Ti2Os3Ge (0001) surface in P-3m1 by r2SCAN meta-GGA -> surface energy 2.8 J/m²